ordered Cu2ZnSiTe0.5Se3.5 in P1, #1, far pair by GGA-PBEsol => binding energy E_b of the defect pair (negative for attraction) -0.036 eV
Pd6Sb2P in P-62m, (10-10) surface, 6.0 Å film by HSE (remark: doubtful: it includes the strain energy of another functional's geometry) => surface energy γ 0.8 J/m^2
CrCdRbCl6 in P312, #149, manganese-for-chromium substitution (Mn_Cr), 1 in 6 by HSE => a 6.586 Å, unit-cell edge length c 7.308 Å, average distance from the dopant site to its 6 nearest neighbors 2.410 Å, relative change in mean atomic volume 0.339 %
SnZrS4 in P2_1/m, #11 by r2SCAN+D3(BJ) => heat of formation -1.2 eV atom⁻¹
CoIr3La2Si4 in P-4m2, #115, zirconium-for-lanthanum substitution (Zr_La), 1 in 6 by r²SCAN => N(E) within ~0.4 eV of E_F 0.433 states/eV per atom
La3In2Ga in P-3m1 by r²SCAN => computed bandgap 0.0 eV
WLiNa3O5 in P-1, #2, (100) surface, 10.4 Å film by GGA-PBEsol => ionisation energy 3.3 eV
ordered Hf0.5Ti0.5N in I4_1/amd, #141, neutral missing titanium atom (v_Ti), 32-atom cell, from the pure elements by revTPSS (remark: doubtful: it includes the strain energy of another functional's geometry) => defect formation enthalpy ΔH_f 2.9 eV
stannite-type SnHgCu2Te4, rhodium-for-tin substitution (Rh_Sn), 1 in 4 by WC (remark: doubtful: it includes the strain energy of another functional's geometry) => substitution energy E_sub 1.2 eV
Al2WV3C2 in P3m1, #156 by LDA => N(E) within ~0.4 eV of E_F 0.574 states/eV per atom
Ba4P2O in Cmce, #64, (110) surface, 6.5 Å film by vdW-DF-C09 => computed minimum direct band gap 1.210 eV
Li2MgSiS4 in I-42m, #121 by GGA-PBEsol => B_0 46 GPa
Bi2La3Te in P-3m1, #164, neutral bismuth-on-tellurium antisite defect (Bi_Te), 24-atom cell, from the pure elements by LDA (remark: doubtful: it includes the strain energy of another functional's geometry) => defect formation enthalpy ΔH_f 1.0 eV
Al3PAs2 in Imm2, (010) surface, 6.0 Å film by GGA-PBEsol => surface energy γ 0.9 J/m^2
Ni2PdB in Cmcm, #63, carbon-for-boron substitution (C_B), 1 in 6 by r²SCAN => N(E) within ~0.4 eV of E_F 0.644 states/eV per atom
Fr2TaSCl5 in I4mm, Br substituting for Cl (site 1 of 2), 1 in 20 by r²SCAN => a 7.401 Å, unit-cell edge length c 10.85 Å, mean distance between the dopant and the closest atom 2.806 Å, relative change in mean atomic volume 0.776 %
Ni4Pt3Co in P4/mmm, #123, iron-for-platinum substitution (Fe_Pt) (site 1 of 2), 16.7% Fe by GGA-PBEsol => a 2.620 Å, unit-cell edge length c 14.07 Å, average distance from the dopant site to its 12 nearest neighbors 2.571 Å, relative change in mean atomic volume -1.799 %
6R-TaS2 in R3m, #160, tin-for-tantalum substitution (Sn_Ta) (site 2 of 2), 1 in 8 by r2SCAN+rVV10 => N(E) within ~0.4 eV of E_F 0.412 states/eV per atom
Mo12CoIr3 in Fm-3 by r²SCAN => theoretical density 12.21 g/cc, ⟨d_NN⟩ 2.531 Å, a 9.905 Å, average distance from Ir to its 12 nearest neighbors 2.781 Å, average distance from Co to its 12 nearest neighbors 2.732 Å
Sn2PbRb2Se4 in C2/m, #12 by HSE => a 18.05 Å, lattice constant b 4.233 Å, unit-cell edge length c 8.893 Å, theoretical density 5.160 g/cc, ⟨d_NN⟩ 2.885 Å, lattice parameter β (conventional cell) 118.1 degrees
Sn4Au in I4_1/a, #88 by optB86b-vdW (remark: doubtful: it includes the strain energy of another functional's geometry) => heat of formation -0.1 eV atom⁻¹; vs measured: Sn4Au (η, Aea2): formation enthalpy = -38.7 kJ/mol (273 K)
PtIr5W2 in Amm2, #38, silver-for-iridium substitution (Ag_Ir) (site 2 of 3), 1 in 20 by LDA (remark: doubtful: it includes the strain energy of another functional's geometry) => substitution energy E_sub 1.9 eV
AgCuO2 in P21/c, (010) surface, 6.5 Å film by rev-vdW-DF2 => EA 5.3 eV
Y4Mg5Sr in P4/mmm, #123, lanthanum-for-yttrium substitution (La_Y) (next to 8 Mg and 6 Y), 1 in 16 by r2SCAN+SOC (remark: doubtful: it includes the strain energy of another functional's geometry) => substitution energy E_sub 0.1 eV
NbSiC2 in Pmn21, (100) surface, 6.3 Å film by HISS => ionisation energy 4.7 eV
Ni2MoSi2 in P4/mbm, #127, (100) surface, 10.1 Å film by MACE-MPA-0 (machine-learned potential) => surface energy γ 2.3 J/m^2
CuCaAs in P-6m2, #187, (11-20) surface, 4.1 Å film by HSE => ionisation energy 3.6 eV
HfK2H2F4 in Amm2, #38 by SevenNet-l3i5 (machine-learned potential) => Hill-averaged shear modulus G_H 20.96 GPa, E_Hill 54.21 GPa, highest zone-center phonon frequency of the computed cell 1491 cm^-1, polycrystalline Poisson's ratio ν (Hill average) 0.293, speed of sound (longitudinal, polycrystalline) 4.080 km s⁻¹, v_t (polycrystal) 2.208 km s⁻¹
Ag2SiS3 in P21/c, Pt substituting for Ag (4-fold site), 6.25% Pt by GGA-PBEsol => computed HOMO-LUMO gap 0.194 eV
Y3PSb2 in I4/mmm, #139, (100) surface, 4.2 Å film by GGA-PBEsol => surface energy γ 1.0 J/m^2
AuIr2Si2 in I4/mmm, #139, (101) surface, 6.9 Å film by HISS+SOC => computed bandgap 0.0 eV
NaO4I in C2/c, #15, (001) surface, 8.8 Å film by GGA-PBEsol => surface energy γ 0.2 J/m^2